Calculated properties

Crystal	Theory	Weighted surface energy of the Wulff shape [J/m2]	Proportion of the equilibrium particle surface occupied by the dominant facet type [%]	Flatness of the equilibrium crystal shape	Elongation of the crystal's equilibrium form	Sphericity of the equilibrium crystal shape	Formation energy of a 5 nm nanoparticle [eV/atom]
alpha-PbO2-type GeO2	DFT (r2SCAN)	1.41	31	1.16	1.02	0.95	-1.680